Computed values

Formula & Case & Method & Remark & Result \\
\hline
initially bare Ir(111), after adsorbing 7.9 O per nm² & 0.76 nm² cell & r²SCAN+rVV10 & - & mean Bader charge (added O bonded to 3 Ir, in an fcc hollow) -0.79 e; mean O-Ir bond length (added O bonded to 3 Ir, in an fcc hollow) 2.023 Å \\
N/Ag(111) with 1.2 N atoms nm⁻² adsorbed on the originally clean surface & simulation cell with a 0.86 nm² cross-section parallel to the surface & r²SCAN+rVV10 & - & mean Bader charge (added N bonded to 3 Ag, in an fcc hollow) -0.82 e; mean N-Ag bond length (added N bonded to 3 Ag, in an fcc hollow) 2.071 Å \\
ZrN(100) surface carrying 19.1 adsorbed sulfur atoms per nm², with no adsorbates beforehand & simulation cell with a 0.84 nm² cross-section parallel to the surface & r²SCAN+rVV10 & a rebuilt layer, which a real surface needn't reach; the slab may be too thin & mean Bader charge (added S bonded to 4 Zr, with at least one of those over 0.6 Å above it) -1.17 e; mean S-Zr bond length (added S bonded to 4 Zr, with at least one of those over 0.6 Å above it) 2.685 Å \\
initially uncovered monoclinic-phase WO₃ (001) facet following adsorption of 5.5 HCl per square nanometre & simulation cell with a 1.08 nm² cross-section parallel to the surface & r²SCAN+rVV10 & - & mean Bader charge (added Cl bonded to 1 W) -0.56 e; mean Cl-W bond length (added Cl bonded to 1 W) 2.422 Å \\
S/Ru(101̄0) with 1.1 S atoms nm⁻² adsorbed on the originally clean surface & simulation cell with a 0.92 nm² cross-section parallel to the surface & r²SCAN+rVV10 & r2SCAN+rVV10's magnetism here may be an artefact & mean Bader charge (added S bonded to 4 Ru) -0.55 e; mean S-Ru bond length (added S bonded to 4 Ru) 2.391 Å \\
bixbyite-type Y₂O₃(111) prefluorinated with 3.1 F/nm² in bridge sites, after uptake of 3.1 HF/nm² & simulation cell with a 1.94 nm² cross-section parallel to the surface & r²SCAN+rVV10 & a rebuilt layer, which a real surface needn't reach & mean Bader charge (added H bonded to 1 O) 0.55 e; mean H-O bond length (added H bonded to 1 O) 0.960 Å \\
N/W(110) with 4.7 N atoms nm⁻² adsorbed on the originally clean surface & simulation cell with a 0.85 nm² cross-section parallel to the surface & r²SCAN+rVV10 & - & mean Bader charge (added N bonded to 3 W) -1.36 e; mean N-W bond length (added N bonded to 3 W) 2.013 Å \\
(0001) surface of AlN with an F : top-Al ratio of 3 : 4, loaded with 6.0 HF/nm² & simulation cell with a 1.00 nm² cross-section parallel to the surface & r²SCAN+rVV10 & a rebuilt layer, which a real surface needn't reach; the polar slab has an unscreened field & mean Bader charge (added H bonded to 1 N) 0.41 e; mean H-N bond length (added H bonded to 1 N) 1.023 Å \\
restructured clean m-ZrO₂(001) after adsorption of 11.2 HF molecules per nm² & simulation cell with a 1.07 nm² cross-section parallel to the surface & r²SCAN+rVV10 & a rebuilt layer, which a real surface needn't reach & mean Bader charge (added H bonded to 1 O) 0.63 e; mean H-O bond length (added H bonded to 1 O) 0.970 Å \\